First-principles data

| formula | symmetry | case | experimental value | functional | remark | surface energy [J/m2] |
|---|---|---|---|---|---|---|
| BiP9(011) surface | P21/m | - | - | DFT (r2SCAN) | - | 0.06 |
| ZnTe(110) surface | - | - | surface energy 0.56 J/m² ((110) face, fracture energy, fracture experiments) | DFT (r2SCAN) | - | 0.32 |
| Sc5Pd4Pt5ZnSn4 | I-4 | (121) surface | - | DFT (LDA) | - | 1.51 |
| Sc4Zr9S24(01-12) surface | P-3m1 | - | - | r2SCAN+rVV10 | - | 0.69 |
| HfFeCo(013) surface | Imma | - | - | DFT (r2SCAN) | - | 2.53 |
| LuInZr2N2(10-10) surface | P63/mmc | - | - | DFT (r2SCAN) | - | 1.46 |
| ordered AgAlTe0.5S1.5(11-1) surface | C2 | - | - | DFT (r2SCAN) | - | 0.45 |
| Fe8Ga | R-3 | (22-43) surface | - | DFT (r2SCAN) | - | 2.31 |
| Cu3Ge2Nb2O12(10-1) surface | C2/m | - | - | r2SCAN+U | - | 1.51 |
| Ca9Ge2S8(80-1) surface | Cm | - | - | DFT (r2SCAN) | may be polar | 0.50 |
| Pd6SiSb(101) surface | Pmc21 | - | - | DFT (r2SCAN) | - | 1.20 |
| Zn15Hf16RuO48(1-11) surface | P1 | - | - | DFT (r2SCAN) | perhaps lowered by a distortion | 1.63 |
| scrutinyite-type SnO2(010) surface | - | - | - | r2SCAN+rVV10 | - | 1.85 |
| 2H-Ge(10-10) surface | - | - | Ge (Fd-3m): surface energy 1.06 J/m² ({111} implied) | DFT (r2SCAN) | - | 0.96 |
| HfTi2AlC2(10-10) surface | P63/mmc | - | - | DFT (r2SCAN) | - | 2.10 |
| monoclinic WO2(10-3) surface | - | - | - | r2SCAN+U | - | 1.72 |
| VO[BO2F(OH)](011) surface | P212121 | - | - | r2SCAN+U+rVV10 | perhaps lowered by a distortion | 0.44 |
| Zn4PoSe3(001) surface | I-42m | - | - | DFT (r2SCAN) | - | 0.47 |
| hcp Cu | P63/mmc | (10-11) surface | Cu (Fm-3m): mean surface energy 1.65 J/m² (solid-vapour) | DFT (r2SCAN) | - | 1.66 |
| La32NTe23(101) surface | I-4 | - | - | r2SCAN+rVV10 | - | 0.94 |
| LaCoSi(110) surface | P213 | spin polarization neglected | - | DFT (r2SCAN) | - | 1.29 |
| EuHg7Zn8Se8S8(11-20) surface | R3m | - | - | r2SCAN+rVV10 | - | 0.44 |
| CoRuP2 | P21 | (111) surface, no spin | - | DFT (r2SCAN) | - | 1.51 |
| ordered In0.5Ga0.5F2(011) surface | P21/c | - | - | DFT (r2SCAN) | - | 0.35 |
| Sr2Al2O5 | Ima2 | (010) surface | - | DFT (r2SCAN) | - | 1.41 |
| Ca3MgSe4(100) surface | Pm-3m | - | - | r2SCAN+rVV10 | - | 0.52 |
| Ga2AlN3(010) surface | Cmc21 | - | - | r2SCAN+rVV10 | - | 2.14 |
| K2C2O4·H2O | C2/c | (001) surface | - | DFT (r2SCAN) | - | 0.26 |
| ErPt2Al3 | P6/mmm | (10-10) surface | - | DFT (r2SCAN) | - | 1.61 |
| Li2Ta5Ru3Ir3Al2Sn3(31-1) surface | C2 | - | - | DFT (r2SCAN) | may be polar | 2.30 |
| Mg2Ta2Mo3N8(111) surface | Cmcm | - | - | DFT (r2SCAN) | may be polar | 2.72 |
| Co2GeSe(100) surface | Pmc21 | - | - | r2SCAN+rVV10 | - | 1.36 |